Relaxed structures from a DFT study of randomly placed Mo atoms on Ir sites in Ir (Fm-3m); 5.8 per 100 lattice sites

They can include metastable forms, forms that only their symmetry keeps from distorting, and reference structures, such as a clean host or a free molecule. Many lattices were held, and may come from another functional. Learned potentials proposed many of the starting structures, and made any amorphous part.

A periodic cell (196 Ir and 12 Mo atoms), relaxed in PBEsol with the lattice free:
208
Lattice="3.8418 -9.5932 9.5999 3.837 -7.6765 -11.5197 13.4351 5.755 0.0036" pbc="T T T"
Ir 5.733 -7.675 -9.609
Ir 11.529 -5.76 -9.583
Ir 7.681 -5.747 -9.595
Ir 9.569 -3.798 -9.587
Ir 13.422 -3.83 -9.606
Ir 17.27 -3.845 -9.595
Ir 15.345 -1.932 -9.607
Ir 5.761 -9.579 -7.665
Ir 9.608 -9.589 -7.692
Ir 3.838 -7.689 -7.658
Ir 7.674 -7.657 -7.673
Ir 11.52 -7.699 -7.67
Ir 9.599 -5.756 -7.68
Ir 13.447 -5.792 -7.66
Ir 17.278 -5.756 -7.683
Ir 5.771 -5.734 -7.709
Mo 7.654 -3.878 -7.652
Ir 15.335 -3.86 -7.707
Ir 11.504 -3.836 -7.686
Ir 13.431 -1.92 -7.679
Ir 15.35 -0.006 -7.67
Ir 5.75 -11.507 -5.753
Ir 9.604 -11.511 -5.756
Ir 7.686 -9.589 -5.76
Ir 11.517 -9.619 -5.762
Mo 9.59 -7.658 -5.751
Ir 13.438 -7.683 -5.754
Ir 17.292 -7.648 -5.765
Ir 7.678 -5.775 -5.771
Ir 11.506 -5.769 -5.766
Ir 5.747 -3.814 -5.761
Ir 9.587 -3.835 -5.783
Ir 13.449 -3.828 -5.759
Ir 7.692 -1.932 -5.793
Ir 11.522 -1.939 -5.77
Ir 13.44 -0.002 -5.751
Ir 5.755 -7.687 -5.743
Ir 3.836 -5.758 -5.744
Ir 15.359 -5.758 -5.747
Ir 1.94 -3.849 -5.729
Ir 17.287 -3.839 -5.747
Ir 15.349 -1.907 -5.749
Ir 15.368 -11.526 -3.864
Ir 9.596 -9.588 -3.856
Ir 11.494 -7.659 -3.871
Ir 19.203 -7.685 -3.85
Ir 5.775 -5.752 -3.859
Ir 15.355 -3.841 -3.857
Ir 11.506 -0.008 -3.856
Ir 9.613 -13.446 -3.841
Ir 7.641 -11.494 -3.845
Ir 11.53 -11.508 -3.844
Mo 5.761 -9.608 -3.835
Ir 13.436 -9.599 -3.841
Ir 17.269 -9.603 -3.821
Ir 3.838 -7.672 -3.841
Ir 7.675 -7.691 -3.833
Ir 15.341 -7.696 -3.834
Ir 9.602 -5.765 -3.837
Ir 13.437 -5.756 -3.838
Ir 17.285 -5.75 -3.829
Ir 3.82 -3.85 -3.818
Ir 11.513 -3.856 -3.823
Ir 7.674 -3.827 -3.835
Ir 5.767 -1.904 -3.815
Ir 9.592 -1.925 -3.832
Ir 13.457 -1.909 -3.823
Ir 7.678 0.004 -3.816
Mo 15.347 0.011 -3.836
Ir 13.448 1.901 -3.838
Ir 9.593 -15.348 -1.915
Ir 7.674 -13.418 -1.932
Ir 11.52 -13.429 -1.911
Ir 15.374 -13.423 -1.926
Ir 5.757 -11.506 -1.927
Ir 9.584 -11.525 -1.885
Ir 13.427 -11.519 -1.907
Mo 17.3 -11.522 -1.919
Ir 7.672 -9.592 -1.932
Ir 11.521 -9.598 -1.916
Ir 15.352 -9.596 -1.913
Ir 19.176 -9.6 -1.914
Ir 5.738 -7.677 -1.916
Ir 9.6 -7.682 -1.918
Ir 17.264 -7.682 -1.908
Ir 13.452 -7.644 -1.885
Ir 3.802 -5.776 -1.92
Ir 7.668 -5.756 -1.926
Ir 11.53 -5.776 -1.919
Ir 15.363 -5.759 -1.909
Ir 1.922 -3.865 -1.919
Ir 5.765 -3.833 -1.923
Ir 9.585 -3.812 -1.91
Ir 13.439 -3.837 -1.917
Ir 17.278 -3.835 -1.922
Ir 3.837 -1.926 -1.915
Mo 7.679 -1.924 -1.921
Ir 11.524 -1.914 -1.926
Ir 15.355 -1.902 -1.914
Ir 5.765 -0.001 -1.916
Ir 9.598 -0.01 -1.923
Ir 13.453 -0.004 -1.916
Ir 11.539 1.933 -1.922
Ir 13.435 3.831 -1.918
Ir 7.658 -15.366 0.005
Ir 9.621 -13.417 0.008
Ir 7.677 -11.512 0.003
Mo 11.491 -11.499 -0.046
Ir 15.351 -11.514 -0.009
Ir 5.783 -9.592 -0.006
Ir 9.625 -9.595 0.02
Ir 13.437 -9.61 -0.004
Ir 17.267 -9.592 0.006
Ir 3.83 -7.671 -0.002
Ir 7.66 -7.667 -0.022
Ir 11.516 -7.677 0.011
Mo 15.37 -7.663 -0.005
Ir 19.2 -7.692 0.019
Ir 9.592 -5.759 -0.002
Ir 13.445 -5.768 0.012
Ir 17.267 -5.772 0.001
Ir 5.77 -5.739 0.023
Ir 3.819 -3.85 -0.013
Ir 15.343 -3.852 0.028
Ir 7.677 -3.828 -0.007
Ir 11.503 -3.839 -0.01
Ir 1.922 -1.908 0.012
Ir 5.782 -1.907 -0.008
Ir 9.596 -1.92 -0.002
Ir 13.44 -1.911 0.001
Ir 3.838 -0.02 -0.009
Ir 7.682 0.009 -0.027
Ir 11.506 -0.001 0.015
Mo 15.354 0 0.002
Ir 5.743 1.886 0.014
Ir 9.599 1.921 -0.007
Ir 13.463 1.891 0.001
Ir 11.499 3.857 -0.001
Ir 7.677 -13.438 1.919
Ir 5.767 -11.496 1.899
Ir 9.624 -11.523 1.921
Ir 7.671 -9.572 1.92
Ir 11.533 -9.628 1.917
Ir 15.336 -9.588 1.897
Ir 5.754 -7.673 1.924
Ir 9.588 -7.674 1.914
Ir 13.443 -7.679 1.913
Ir 17.287 -7.653 1.931
Ir 3.836 -5.758 1.904
Ir 11.513 -5.756 1.923
Ir 15.358 -5.775 1.918
Ir 5.767 -3.85 1.919
Ir 1.929 -3.842 1.913
Ir 9.585 -3.836 1.935
Ir 13.445 -3.843 1.915
Ir 17.273 -3.841 1.92
Ir 3.828 -1.912 1.941
Ir 7.685 -1.923 1.934
Ir 11.53 -1.921 1.939
Ir 15.351 -1.915 1.903
Ir 5.762 -0.001 1.921
Ir 9.611 0.008 1.894
Ir 13.446 -0.004 1.913
Ir 11.52 1.917 1.91
Mo 13.475 -11.501 1.958
Ir 7.68 -5.763 1.954
Ir 7.661 -11.508 3.837
Ir 5.759 -9.592 3.832
Ir 9.607 -9.596 3.842
Ir 13.435 -9.6 3.832
Ir 3.82 -7.687 3.83
Ir 7.685 -7.673 3.85
Ir 15.359 -7.677 3.842
Ir 13.435 -5.763 3.847
Ir 17.274 -5.764 3.842
Ir 3.843 -3.839 3.842
Mo 7.647 -3.836 3.81
Ir 11.507 -3.838 3.846
Ir 13.429 -1.914 3.846
Ir 15.364 -0.012 3.821
Ir 11.516 -7.663 3.851
Ir 5.778 -5.749 3.867
Ir 9.585 -5.723 3.852
Ir 15.35 -3.84 3.87
Ir 9.589 -1.95 3.855
Ir 11.518 0.01 3.862
Ir 5.763 -11.498 5.749
Ir 17.29 -3.842 5.749
Ir 7.683 -9.59 5.757
Ir 5.742 -7.688 5.758
Ir 9.601 -7.676 5.761
Ir 13.456 -7.694 5.761
Ir 3.842 -5.755 5.757
Ir 11.507 -5.752 5.762
Ir 7.686 -5.723 5.756
Ir 15.345 -5.738 5.769
Mo 9.615 -3.849 5.784
Ir 13.433 -3.833 5.757
Ir 11.511 -1.928 5.768
Ir 15.349 -1.918 5.759
Ir 5.754 -9.606 7.679
Ir 3.841 -7.67 7.684
Ir 7.667 -7.689 7.677
Ir 11.521 -7.664 7.681
Ir 9.594 -5.756 7.678
Ir 13.441 -5.75 7.693
Ir 15.346 -3.831 7.698
Ir 3.842 -9.591 9.598

A periodic cell (196 Ir and 12 Mo atoms), relaxed in PBEsol with the lattice free:
208
Lattice="3.839 -7.6797 -11.5183 -11.521 3.8396 -7.6802 7.6811 11.5209 -3.8393" pbc="T T T"
Ir -3.84 1.896 -21.1
Ir -1.931 3.85 -21.111
Ir -0.005 5.729 -21.092
Ir -5.765 -1.907 -19.222
Ir -3.83 -0.016 -19.201
Ir -1.934 1.949 -19.193
Mo -3.87 3.84 -19.231
Ir -0.013 3.84 -19.181
Ir -1.921 5.733 -19.178
Ir 1.919 5.763 -19.2
Ir 0.016 7.706 -19.185
Ir -5.759 -3.855 -17.269
Ir -7.677 -1.917 -17.28
Ir -3.813 -1.893 -17.272
Ir -5.776 -0.009 -17.272
Ir -1.897 0.005 -17.267
Ir -3.833 1.943 -17.287
Ir -0.008 1.928 -17.28
Ir 3.831 1.937 -17.264
Mo -1.894 3.84 -17.253
Ir 5.768 3.814 -17.272
Ir 1.925 3.85 -17.276
Ir -3.841 5.721 -17.293
Ir -0.01 5.757 -17.28
Ir 3.841 5.756 -17.28
Ir -1.912 7.689 -17.277
Ir 1.932 7.706 -17.273
Mo 0.002 9.597 -17.29
Ir -1.912 11.511 -17.278
Ir -3.842 -3.843 -15.36
Mo 0.006 -3.838 -15.353
Ir -5.764 -1.92 -15.358
Ir -1.91 -1.933 -15.358
Ir 1.902 -1.946 -15.351
Ir -3.858 0.008 -15.355
Ir -0.01 0 -15.366
Ir 3.856 0.011 -15.372
Ir -5.76 1.925 -15.359
Ir -1.919 1.924 -15.373
Ir 1.916 1.917 -15.354
Ir -3.817 3.84 -15.359
Ir -0.008 3.846 -15.37
Ir 7.667 3.808 -15.369
Ir 3.851 3.853 -15.372
Ir -1.921 5.761 -15.375
Ir 1.897 5.781 -15.356
Ir 5.762 5.76 -15.363
Ir -3.834 7.687 -15.355
Ir 0 7.693 -15.368
Ir -1.907 9.603 -15.37
Ir 1.903 9.607 -15.365
Ir -7.682 -0.021 -15.339
Mo 5.724 1.915 -15.327
Ir 3.82 7.682 -15.34
Ir -0.007 -5.758 -13.451
Ir -1.918 -3.846 -13.452
Ir -3.814 1.926 -13.458
Ir 9.602 3.851 -13.45
Ir -5.739 7.701 -13.456
Ir 1.922 -3.854 -13.44
Ir -3.839 -1.92 -13.436
Ir -0.009 -1.92 -13.443
Ir 3.829 -1.92 -13.424
Ir -5.754 -0.02 -13.433
Ir -1.919 -0.019 -13.418
Ir 1.912 0.009 -13.429
Ir 5.765 -0.012 -13.426
Ir -7.692 1.926 -13.438
Ir 0.004 1.921 -13.438
Ir 3.84 1.911 -13.439
Ir 7.678 1.935 -13.425
Ir -5.774 3.842 -13.427
Ir -1.92 3.838 -13.441
Ir 1.934 3.838 -13.429
Ir 5.759 3.829 -13.449
Ir -3.827 5.748 -13.444
Ir -0.008 5.747 -13.428
Ir 3.838 5.756 -13.44
Ir 7.641 5.767 -13.427
Ir -1.92 7.699 -13.43
Ir 1.915 7.685 -13.438
Ir 5.758 7.682 -13.441
Ir -3.847 9.579 -13.427
Ir 0.002 9.602 -13.439
Ir 3.86 9.588 -13.421
Ir -1.917 11.519 -13.431
Ir 3.839 -7.671 -11.521
Ir 1.939 -5.744 -11.516
Ir -0.013 -3.859 -11.522
Ir 3.848 -3.863 -11.529
Ir -1.92 -1.927 -11.517
Ir 1.934 -1.909 -11.517
Ir 5.755 -1.937 -11.5
Ir -7.688 0.005 -11.52
Ir -3.845 -0.006 -11.517
Ir 0 0.012 -11.499
Mo 3.837 -0.006 -11.498
Ir -9.605 1.925 -11.521
Ir -5.772 1.914 -11.514
Ir -1.923 1.918 -11.519
Ir 1.92 1.912 -11.502
Ir 5.761 1.9 -11.527
Ir -7.684 3.839 -11.524
Ir -3.845 3.837 -11.524
Ir 7.696 3.849 -11.52
Ir -0.021 3.853 -11.525
Ir 3.824 3.85 -11.514
Ir -5.769 5.758 -11.52
Ir -1.927 5.764 -11.524
Ir 1.917 5.759 -11.521
Ir 5.76 5.765 -11.499
Ir 9.611 5.752 -11.512
Ir -3.848 7.676 -11.514
Ir 0.006 7.678 -11.527
Ir 3.836 7.681 -11.512
Ir 7.686 7.684 -11.522
Ir -5.764 9.589 -11.52
Ir -1.916 9.602 -11.523
Ir 1.915 9.602 -11.516
Ir -3.832 11.519 -11.535
Ir 0.001 11.536 -11.53
Ir -1.915 13.447 -11.533
Ir 1.909 -3.852 -9.601
Ir 0.01 -1.921 -9.603
Ir 3.843 -1.879 -9.602
Ir -5.785 0.012 -9.602
Ir -1.935 0 -9.616
Ir 1.927 0.001 -9.606
Ir 5.78 0.012 -9.634
Mo -7.663 1.922 -9.595
Ir -3.844 1.912 -9.596
Ir 0 1.925 -9.597
Ir 3.843 1.899 -9.621
Ir -9.603 3.843 -9.608
Ir -5.745 3.813 -9.591
Ir -1.927 3.838 -9.596
Ir 5.752 3.845 -9.599
Ir 1.917 3.857 -9.607
Ir 3.841 5.741 -9.611
Ir -7.696 5.757 -9.593
Ir -3.834 5.771 -9.592
Ir -0.018 5.767 -9.614
Ir 7.695 5.761 -9.607
Ir -5.762 7.665 -9.615
Ir -1.924 7.681 -9.605
Ir 1.928 7.673 -9.591
Ir 5.749 7.666 -9.594
Ir -3.836 9.609 -9.587
Ir -0.009 9.575 -9.596
Ir 3.842 9.62 -9.61
Ir -1.905 11.521 -9.62
Ir 1.917 11.523 -9.594
Ir 0.005 13.446 -9.601
Ir -1.922 -1.919 -7.678
Ir 1.922 -1.907 -7.664
Ir -3.845 -0.013 -7.691
Ir -0.006 0.006 -7.651
Ir -5.772 1.921 -7.687
Ir -1.92 1.918 -7.681
Ir 1.916 1.918 -7.666
Ir 5.763 1.92 -7.687
Ir -7.696 3.829 -7.711
Ir -3.845 3.843 -7.684
Ir 0.014 3.838 -7.696
Ir 3.842 3.861 -7.656
Ir -5.766 5.758 -7.678
Ir -1.915 5.762 -7.678
Ir 1.929 5.751 -7.673
Ir 5.756 5.767 -7.671
Ir -3.827 7.686 -7.689
Ir 0.005 7.68 -7.675
Ir 3.839 7.673 -7.652
Ir 7.68 7.689 -7.674
Ir -1.934 9.601 -7.693
Ir 1.937 9.605 -7.673
Ir 5.754 9.603 -7.668
Ir -0.013 11.499 -7.687
Ir 3.845 11.513 -7.671
Ir 3.825 0.001 -7.65
Ir -0.008 -1.916 -5.791
Ir -1.923 0.006 -5.758
Mo 1.92 -0.01 -5.78
Ir -3.834 1.947 -5.765
Ir -0.006 1.902 -5.751
Ir 3.841 1.926 -5.785
Ir -5.757 3.843 -5.752
Ir -1.951 3.852 -5.765
Ir 1.917 3.861 -5.757
Ir -3.84 5.75 -5.751
Ir -0.013 5.758 -5.766
Mo 3.836 5.764 -5.761
Ir -1.902 7.663 -5.751
Ir 1.944 7.721 -5.763
Mo 3.853 9.59 -5.777
Ir 7.693 9.618 -5.761
Ir 5.741 7.677 -5.75
Ir 5.756 11.536 -5.742
Ir -5.748 1.938 -3.859
Ir 3.832 3.83 -3.86
Ir 3.847 7.701 -3.863
Ir 0.015 -0.009 -3.843
Ir -1.92 1.925 -3.844
Ir 1.918 1.929 -3.829
Ir 0.014 3.823 -3.821
Ir 1.915 5.757 -3.848
Ir 5.757 9.601 -3.845
Mo -0.027 1.921 -1.921
Mo 1.941 3.872 -1.921

A periodic cell (196 Ir and 12 Mo atoms), relaxed in PBEsol with the lattice free:
208
Lattice="0.001 11.5093 -7.6742 0.0005 -7.6735 -11.512 -15.3643 -0.0006 0.0011" pbc="T T T"
Ir -3.816 3.84 -19.173
Ir -15.353 1.918 -17.269
Ir -11.526 1.915 -17.254
Ir -7.687 1.931 -17.277
Ir -3.832 1.914 -17.268
Ir -9.606 3.845 -17.271
Ir -1.917 3.848 -17.272
Ir -13.433 3.833 -17.242
Ir -5.766 3.845 -17.248
Ir -11.524 -0.008 -15.354
Mo -13.46 1.928 -15.352
Ir -15.361 3.816 -15.363
Ir -11.534 3.822 -15.362
Ir -7.662 3.839 -15.361
Ir -3.833 3.846 -15.365
Ir -1.933 5.765 -15.352
Ir -13.447 -1.922 -15.344
Ir -15.332 0.019 -15.345
Ir -7.711 -0.025 -15.344
Ir -3.843 0.006 -15.346
Ir -9.613 1.888 -15.327
Ir -5.746 1.926 -15.345
Ir -1.902 1.883 -15.338
Ir -13.44 5.759 -15.321
Ir -9.593 5.766 -15.34
Mo -5.756 5.76 -15.322
Ir -5.772 -0.006 -13.452
Ir -13.432 -3.827 -13.436
Ir -9.596 -3.818 -13.439
Ir -5.774 -3.83 -13.432
Ir -1.93 -3.844 -13.433
Ir -11.512 -1.919 -13.443
Mo -7.649 -1.918 -13.405
Ir -3.842 -1.935 -13.443
Ir 0.001 -1.924 -13.43
Ir -13.434 0.009 -13.439
Ir -9.599 -0.029 -13.429
Ir -1.921 -0.006 -13.43
Ir -15.349 1.919 -13.434
Ir -11.538 1.931 -13.428
Ir -7.683 1.924 -13.419
Ir -3.821 1.937 -13.424
Ir -13.434 3.829 -13.427
Ir -9.6 3.832 -13.412
Ir -5.767 3.838 -13.429
Ir -1.902 3.835 -13.447
Ir -15.359 5.748 -13.433
Ir -11.533 5.727 -13.423
Ir -3.844 5.736 -13.442
Ir -7.67 5.759 -13.435
Ir -13.441 7.671 -13.422
Ir -1.927 7.658 -13.442
Ir -11.525 -7.665 -11.506
Ir -7.683 -7.656 -11.516
Ir -0.023 -7.659 -11.518
Mo -9.62 -5.765 -11.509
Ir -5.755 -5.751 -11.521
Ir -13.444 -5.742 -11.529
Mo -1.912 -5.74 -11.489
Ir -15.357 -3.846 -11.502
Ir -11.514 -3.844 -11.514
Ir -7.699 -3.841 -11.497
Ir -3.838 -3.839 -11.513
Ir -13.457 -1.901 -11.49
Ir -9.593 -1.908 -11.519
Ir -5.769 -1.877 -11.534
Ir -1.923 -1.919 -11.52
Ir -11.539 -0.022 -11.514
Ir -7.669 -0.015 -11.518
Ir -3.828 0.001 -11.497
Ir -0.012 -0.013 -11.517
Ir -13.429 1.923 -11.511
Ir -9.59 1.938 -11.489
Ir -5.771 1.928 -11.493
Ir -1.932 1.918 -11.495
Mo -11.522 3.84 -11.502
Mo -7.71 3.84 -11.536
Ir -3.851 3.841 -11.502
Ir 0 3.835 -11.512
Ir -9.617 5.737 -11.505
Ir -5.774 5.73 -11.497
Ir -13.43 5.754 -11.5
Ir -1.902 5.756 -11.497
Ir -11.534 7.697 -11.515
Ir -7.662 7.69 -11.525
Ir -3.829 7.679 -11.516
Ir -0.013 7.689 -11.514
Ir -11.512 -5.753 -9.596
Ir -7.678 -5.776 -9.591
Ir -3.853 -5.75 -9.601
Ir 0 -5.763 -9.604
Ir -1.921 -3.852 -9.607
Ir -13.448 -3.845 -9.595
Ir -9.599 -3.844 -9.603
Ir -5.761 -3.845 -9.594
Ir -11.549 -1.919 -9.596
Ir -7.685 -1.913 -9.594
Ir -3.812 -1.92 -9.592
Ir -0.004 -1.924 -9.585
Ir -13.45 0.008 -9.59
Ir -9.617 -0.011 -9.592
Ir -5.765 0 -9.586
Ir -1.9 -0.013 -9.587
Ir -15.361 1.921 -9.597
Ir -11.52 1.919 -9.608
Ir -3.854 1.919 -9.595
Ir -7.669 1.978 -9.6
Ir -13.426 3.832 -9.608
Ir -9.606 3.841 -9.612
Mo -5.731 3.835 -9.57
Ir -1.918 3.835 -9.591
Ir -11.516 5.746 -9.603
Ir -7.673 5.712 -9.589
Ir -3.85 5.759 -9.599
Ir -0.003 5.757 -9.595
Ir -13.429 7.655 -9.591
Ir -9.616 7.684 -9.597
Ir -5.78 7.652 -9.606
Ir -1.901 7.687 -9.591
Ir -11.537 9.592 -9.572
Ir -7.681 9.588 -9.593
Ir -3.819 9.604 -9.578
Ir -0.001 9.605 -9.584
Ir -11.518 -3.831 -7.693
Ir -7.684 -3.828 -7.691
Ir -3.852 -3.845 -7.673
Ir 0 -3.844 -7.672
Ir -13.445 -1.927 -7.676
Ir -5.768 -1.928 -7.678
Ir -1.902 -1.897 -7.656
Ir -11.522 -0.011 -7.663
Ir -7.678 -0.014 -7.659
Ir -3.843 -0.014 -7.685
Ir 0.002 0.01 -7.668
Ir -13.441 1.917 -7.673
Ir -9.605 1.903 -7.691
Ir -5.762 1.918 -7.679
Ir -1.922 1.919 -7.668
Ir -11.533 3.835 -7.659
Ir -7.672 3.833 -7.675
Ir -3.848 3.831 -7.688
Ir -0.002 3.834 -7.679
Ir -13.453 5.741 -7.704
Ir -9.603 5.755 -7.678
Ir -5.746 5.751 -7.694
Ir -1.92 5.765 -7.674
Ir -15.361 7.672 -7.666
Ir -11.521 7.684 -7.656
Ir -7.685 7.678 -7.662
Ir -3.838 7.686 -7.692
Ir -5.757 9.549 -7.687
Ir -13.449 9.565 -7.671
Ir -9.589 9.611 -7.699
Ir -1.93 9.606 -7.691
Ir -9.604 -1.898 -7.649
Ir -9.589 -3.838 -5.756
Ir -5.762 -3.82 -5.77
Ir -15.362 -1.918 -5.757
Ir -11.525 -1.923 -5.756
Mo -7.686 -1.922 -5.762
Ir -3.838 -1.916 -5.759
Ir -13.427 -0.005 -5.769
Ir -9.594 -0.006 -5.752
Ir -5.78 -0.033 -5.757
Ir -1.927 0.008 -5.752
Ir -11.536 1.932 -5.752
Ir -7.678 1.911 -5.763
Ir -0.004 1.917 -5.754
Ir -13.449 3.84 -5.755
Ir -3.837 5.745 -5.763
Ir -15.36 5.752 -5.751
Ir -7.686 5.751 -5.753
Ir -3.826 1.944 -5.743
Ir -9.61 3.839 -5.734
Ir -5.755 3.837 -5.739
Ir -1.918 3.851 -5.747
Ir -11.517 5.755 -5.748
Ir -13.442 7.683 -5.748
Ir -9.601 7.665 -5.746
Ir -5.762 7.686 -5.737
Ir -1.916 7.657 -5.743
Ir -9.591 -1.942 -3.865
Ir -13.467 1.901 -3.86
Ir -5.737 1.913 -3.865
Mo -9.616 5.752 -3.872
Ir -13.446 -1.913 -3.831
Ir -5.769 -1.904 -3.824
Ir -1.926 -1.9 -3.83
Ir -15.359 -0.012 -3.818
Ir -11.523 0.003 -3.832
Ir -7.699 -0.023 -3.842
Ir -3.84 -0.004 -3.826
Ir -9.595 1.912 -3.836
Ir -1.922 1.92 -3.833
Ir -15.361 3.835 -3.832
Ir -11.511 3.837 -3.832
Mo -3.839 3.839 -3.847
Ir -7.695 3.862 -3.83
Ir -5.759 5.746 -3.833
Ir -1.948 5.742 -3.848
Ir -13.446 0 -1.906
Ir -9.603 0.015 -1.913
Ir -5.762 0.01 -1.918
Mo -1.919 -0.019 -1.947
Ir -11.522 1.911 -1.906
Ir -7.686 1.937 -1.896
Ir -3.816 1.892 -1.913
Ir -0.036 1.913 -1.902
